Q: What does LDA give for Sr2PdPtO6 (space group #149) (remark: doubtful: it includes the strain energy of another functional's geometry)?
A: The mixing energy relative to SrPdO$_3$ and SrPtO$_3$ in the P6322 structure is -1.402 meV/atom.